{"compound": "zircon-type ZrSiO4", "system": "Va_{Zr}, net spin 1 μB at charge -1 and 0 μB at charge -2", "method": "hybrid DFT (HSE06)", "remark": "one charge is never the lowest (negative U); such values missed their lab check", "relaxation energy in charge state -1, from the equilibrium geometry of charge state -2 [eV]": 1.12, "Huang-Rhys parameter for charge state -1, from the relaxed geometry of charge state -2": 22, "1D effective phonon energy ħΩ, charge -1, -1/-2 CCD [meV]": 43, "relaxation energy in charge state -2, from the equilibrium geometry of charge state -1 [eV]": 1.52, "Huang-Rhys parameter for charge state -2, from the relaxed geometry of charge state -1": 27, "1D effective phonon energy ħΩ, charge -2, -1/-2 CCD [meV]": 52}
{"compound": "ZrN", "space_group": "Fm-3m", "system": "vacancy-assisted germanium migration, on N's site, paired with a vacancy of N", "method": "optB86b-vdW on r²SCAN geometries", "remark": "not checked against measurements", "impurity–vacancy binding energy (positive if attractive) [eV]": 0.15}
{"compound": "a-Si:H (10% H, H12Si108 cell)", "system": "reaction Si-Si + CH3OH → Si-OCH3 + H-Si of one molecule with one Si-Si bond, at one 2.36 Å bond picked as typical, with the attacked Si bonded to 4 Si, and the leaving Si to 4 Si at angles of 88°, 102° and 111° to the bond", "method": "r²SCAN on r²SCAN+rVV10 geometries", "remark": "barely checked against measurements; a learned potential made the glass; some cells of the glass have a lower form; probably about 0.2 eV too low, to judge by coupled cluster on molecules; the highest of 3 saddles", "E(TS) − E(free molecule) − E(empty glass) [eV]": 3.33}
{"compound": "Au", "space_group": "Fm-3m", "system": "interstitial O at the dislocation whose line lies at 60° to its 1/2⟨110⟩ Burgers vector, Burgers vector 1/2⟨110⟩, line along ⟨110⟩, glide plane (111), one defect per 8.7 Å of line", "method": "DFT (PBEsol)", "remark": "the same calculation in r2SCAN missed its lab check in other metals", "segregation energy to the dislocation, sign chosen so that positive means attraction [eV]": 0.57}
{"compound": "pristine Mo(110) slab", "system": "band of the antisymmetric C-H stretch of CH3 bonded to N (2 modes per cell) at the reacting site before the step NMe2* → MeN=CH2* + H* (earlier: NMe2 is adsorbed alone), 1.1 nm² cell", "method": "r²SCAN+rVV10", "average length of the stretching bonds [Å]": 1.098, "interatomic force constant along the bond axis, from the Cartesian Hessian [eV/Å²]": 28.4}
{"compound": "VN", "space_group": "P-6m2", "system": "interstitial palladium diffusion", "method": "DFT (r2SCAN)", "net Bader charge of the Pd atom in the transition state [e]": -0.02, "transition-state palladium magnetic moment [μB]": 0, "saddle-point relaxation volume [Å³]": 24.5, "shortest Pd–N separation in the transition-state geometry [Å]": 1.84, "shortest Pd–V separation in the transition-state geometry [Å]": 2.07}
{"compound": "Ta2AlC", "space_group": "P63/mmc", "system": "Mo migration by the interstitial mechanism", "method": "DFT (r2SCAN)", "transition-state molybdenum magnetic moment [μB]": 0, "saddle-point relaxation volume [Å³]": 17.0, "shortest Mo–Al separation in the transition-state geometry [Å]": 2.44, "shortest Mo–Ta separation in the transition-state geometry [Å]": 2.62}
{"compound": "Si DB (SiO2≡Si•) near the SiO2/strained Si0.75Ge0.25(110) interface (Si0.75Ge0.25 lattice-matched to Si)", "system": "1.4 Å into the amorphous SiO2 from interface 1, total charge 0, reaction: Si-Cl + H2O → Si-OH + HCl", "method": "RPBE", "remark": "one path at one site in one model; a higher saddle may be missing; not checked against measurements", "forward activation energy [eV]": 0.85, "reverse barrier [eV]": 0.93}
{"compound": "4H-SiC", "system": "Cl_{C}–C_{Si}, on the hexagonal site of C and the quasi-cubic site of Si, net spin 1 μB at charge 0 and 0 μB at charge -1", "method": "DFT (r2SCAN)", "remark": "the same atoms are lower as another defect; depends on the cell's size; such energies were too low in their lab check", "optical ionization energy (vertical) for electron detrapping from charge -1 [eV]": 0.63, "Eem for hole capture at q = -1 (vertical, if radiative) [eV]": 1.97}
{"compound": "bare Al(111)", "system": "surface Al atom (bonded to 6 Al, and to C of the adsorbate; 0.6 Å above the adsorbate-free surface's top heavy atom) beside the adsorbed product of the step GaMe3 → GaMe2* + Me*, coverage 0.91 per nm²", "method": "r²SCAN+rVV10", "remark": "the product may have lower forms", "Al-Al bond length (min) [Å]": 2.88, "largest bond length d(Al–Al) [Å]": 2.89, "aluminum–carbon bond distance to the adsorbate [Å]": 2.01}
{"compound": "TiN", "space_group": "Fm-3m", "system": "open step along [11-2] on the N-terminated (111) surface, unreconstructed, one layer high, from the vicinal (7 11 9) surface with terraces 13.4 Å wide, second lowest-energy edge termination in PBEsol at midway chemical potentials, whose least coordinated atom is N with 2 neighbours, stoichiometric", "method": "RPBE on rescaled PBEsol geometries", "remark": "such dipoles came out smaller than the few measured ones", "step-edge dipole p_step per unit cell along the step (positive if the work function drops) [D]": 0.786}
{"compound": "alpha-GaN", "system": "Au_{i}, charge 0, spin 1/2, about C1 symmetry, nucleus: Ga with 2 N at 1.90 to 1.91 Å, 1 Au at 2.29 Å and 3 Ga at 2.50 to 2.72 Å, part of the defect and with the most spin", "method": "r²SCAN on HSE06 geometries", "⁶⁹Ga quadrupole coupling constant [MHz]": -39.3, "Voronoi spin population of the atom [electrons]": 0.375}
{"compound": "Ge(111) with a single hydrogen atom chemisorbed on each first-layer germanium atom", "system": "etch step (*Ge)2Ge(OH)2 + H2O(g) → (*Ge)Ge(OH)3 + *GeH (H2O breaking the Ge-Ge back bond; once the site has reacted with 1 H2O), 1.25 nm² cell", "method": "r²SCAN+rVV10", "remark": "not checked against measurements", "E_ads = E(surface + reactant) − E(surface) − E(reactant) [eV]": -0.49, "reaction energy ΔEr (product relative to isolated reactants) [eV]": 0.20}
{"compound": "a Ge dangling bond (backed by two Si and one Ge) with added OH near the interface of SiO2 on relaxed Si0.5Ge0.5(001)", "system": "1.4 Å into the Si0.5Ge0.5 from interface 1", "method": "DFT (r2SCAN)", "remark": "one site in one model; the site was built around H, so may be tight; a lower structure may be missing; its depth differs with its charge; not checked against measurements", "EB vs. free OH radical, positive if bound, constant charge 0 [eV]": 3.54, "E_bind (> 0 for bound) with respect to free OH•, EF at VBM(Si0.5Ge0.5) [eV]": 3.54, "passivation energy relative to a free OH radical (positive for binding), mid-gap Fermi level in Si0.5Ge0.5 [eV]": 3.54, "binding energy relative to the gas-phase OH radical (positive when bound), Fermi energy at the CBM of Si0.5Ge0.5 [eV]": 3.31}
{"compound": "the reaction CH3CHCH2* → CH2CHCH2* + H* on Al/Cu-terminated θ-CuAl2(101)", "method": "harmonic transition-state theory on optB88-vdW//rev-vdW-DF2", "remark": "the same calculation in rev-vdW-DF2 missed its lab check on barriers; the surface itself rearranges", "common logarithm of the rate constant of the back reaction in s⁻¹ per site, at 300 °C and unit coverages": 7.5}
{"compound": "amorphous indium gallium oxide with an atomic In:Ga ratio of 3:1", "system": "In atom (bonded to 6 O; 2.52 Å from the defect) at interstitial H (charge -1; as a hydroxyl; nearest metals In at 2.5 Å, Ga at 2.7 Å, In at 2.8 Å, In at 2.8 Å and In at 3.1 Å)", "method": "DFT (r2SCAN)", "remark": "such values missed their lab check, which had only other elements; a learned potential made the glass; metals trap two of the electrons, and in HSE06 such forms are almost never as stable as charge +1", "¹¹⁵In C_Q [MHz]": -268, "quadrupolar asymmetry": 0.83}